| Compound | Symmetry | System | Theory | Remark | Result | expt. |
|---|---|---|---|---|---|---|
| TiWC₂ | I4₁/amd | - | r2SCAN | - | elastic shear modulus 226 GPa; E-modulus 553 GPa | - |
| Zr₂Se | Pnnm | - | r2SCAN+rVV10 | - | E_form -1.09 eV/atom | - |
| Sn3(SO4)2(SeO4)4 | P21/c | - | r2SCAN+rVV10 | or more | largest principal effective mass of holes 50 m_0 | - |
| Ba3Zr2O6 | I4/mmm | (105) surface | r2SCAN | - | surface energy γ 0.85 J/m^2 | - |
| Ca₆Lu₂O₉ | P3̄m1 | - | r2SCAN | - | elastic shear modulus 71 GPa; E-modulus 180 GPa | - |
| Nb3Fe3Si2 | R-3m | - | r2SCAN | - | computed band gap 0.00 eV | - |
| HgBe₃Te₄ | P4̄m2 | - | HSE06 | - | computed min. direct gap 1.60 eV | - |
| Bi4GeTe4 | P-3m1 | - | r2SCAN+D4 | - | surface energy weighted by Wulff facet area fractions 0.30 J/m^2; area fraction of the dominant facet family in the Wulff shape 52 %; ECS flatness 2.38; elongation ratio of the Wulff shape 1; sphericity (Wulff construction) 0.80; nanoparticle formation energy (size 5 nm) -0.053 eV/atom | - |
| BiCoO₃ | R3̄ | - | r2SCAN+U | - | K0 36 GPa | - |
| Ge₄Ir₄O₅ | P1̄ | - | r2SCAN | - | atomic volume 16.7 A^3/atom | - |
| Cs₈Na₄La₄H₈OF₁₄ | Pmm2 | - | r2SCAN0 | - | computed band gap 4.83 eV | - |
| Rh15(B6AsO18)(BO3)10 | R-3 | - | B3LYP | - | E_form -1.84 eV/atom | - |
| alpha-MoO₃ | - | (010) surface plane | r2SCAN+rVV10 | - | valence band maximum below the vacuum level 8.87 eV | MoO3 (Pnma): ionisation energy 9.5 eV |
| Ti₇GeO₁₆ | Cm | - | r2SCAN | - | crystal density 4.06 g/cm^3; cohesive energy 6.55 eV/atom | - |
| RuIr₂Zn₉ | P6₃/mmc | (213̄0) surface plane | r2SCAN | - | surface energy γ 1.26 J/m^2 | - |
| Ni6Cu3Ga2Si | I4/mmm | - | r2SCAN | - | K0 198 GPa | - |
| KNaSnS3 | Pnma | (011) surface | r2SCAN | - | surface energy γ 0.33 J/m^2 | - |
| AuWSbO₆ | C2 | - | r2SCAN+U | - | K0 56 GPa | - |
| Cd₄AuAl(BF₄)₄F₁₂ | P1̄ | - | r2SCAN+rVV10 | - | E_form -2.66 eV/atom | - |
| Ca₂NdAg₂ | P4/mbm | - | r2SCAN | - | K0 41 GPa | - |
| CsZnAmSe₂S | Cmcm | - | r2SCAN | the magnetic order is undecided | site magnetic moment (max.) 5.96 μB; volume magnetization μ0M 0.39 T; min(E_non-FM) − EFM 1 meV per magnetic atom | - |
| Ta₂Si₃As | Pmma | (001) surface plane | r2SCAN | on (001), next to Si | EFS(H₂ dissociation, adjacent fragments, r²SCAN) -0.98 eV | - |
| Ca₃La₂Cu₆ | R3̄m | - | r2SCAN+rVV10 | - | K0 39 GPa | - |
| TaIr2 | Pnma | no spin | r2SCAN | - | atomic volume 15.3 A^3/atom | - |